- amorphous SiO$_2$ with 4.1 OH/nm², reaction [C2F3O2]* + Ru(tmm)(CO)3 → [C2F3O2]Ru(tmm)(CO)2* + CO (Ru(tmm)(CO)3 = tricarbonyl(trimethylenemethane)ruthenium) at a full inhibitor layer of CF3COOH (bound by CF3COOH + OH* → C2O2F3* + H2O; 3.4 per nm²), less one molecule per cell,, lateral cell area 1.45 nm², under 10 Pa of gas: transition-state theory on ωB97M-V//r2SCAN+rVV10 (remark: not checked against measurements; an unconfirmed saddle; one patch of a glass that a learned potential made; the slab has a lower form; with estimated vibrations) Arrhenius activation energy E$_a$ with the adsorbed state as initial state, T = 250 °C 1.55 eV, log10 of the rate constant from the adsorbed state in s⁻¹ at 250 °C -3.0, lg(k$_{rev}$/s⁻¹), T = 250 °C 11.3, log10 of the reactive sticking coefficient at 250 °C -15.2
- amorphous InGaZnO4, O atom (bonded to 1 In, 1 Ga and 1 Zn; 2.18 Å from the defect) at an O vacancy holding two H (charge +2; as one H on metal and a hydroxyl; the missing O was bonded to 1 In and 2 Ga; nearest metals Ga at 1.9 Å, Ga at 2.1 Å, In at 2.3 Å, Zn at 2.9 Å and Zn at 3.1 Å): LAK on r2SCAN geometries (remark: such values missed their lab check; a learned potential made the glass; includes a lasting rearrangement of the glass) C_Q(¹⁷O) 3.27 MHz